Calculated properties

1. W4Nb3Mo (Cm, #8), -0.75% biaxial strain in the (001) plane: DFT-r2SCAN longest W bond length in the first coordination shell 2.836 Å, εzz (z normal to the (001) plane) 0.852 %
2. BaAgSeF (P4/nmm), +2% uniaxial strain along [100]: DFT-HSE06 unit cell dimension c 9.403 Å, D_calc 6.245 g cm⁻³, ⟨dNN⟩ 2.705 Å, minimum first-shell distance around Ba 2.643 Å, longest Ba bond length in the first coordination shell 2.673 Å, mean transverse strain ε_trans -0.615 %